Simulation summary

rev-vdW-DF2 gives a two-dimensional (2D) nanosheet of SnGeS2 (uniaxially strained in-plane by -0.75%, normal to a shortest lattice vector) an E(ε) − E(0) of 0.132 meV per atom and a uniaxial stress as force per unit width (positive for tension) of -0.174 N/m.

r²SCAN predicts that zinc-blende SiGe has a bulk modulus B_0 of 85 GPa.

LDA predicts that C15 CaPd2 (Fd-3m) has a density of states within about 0.2 eV of the Fermi energy of 0.590 states/eV per atom.

MACE-MPA-0 (machine-learned potential) predicts that ZnAg (R-3m) has a bulk modulus B_0 of 78 GPa.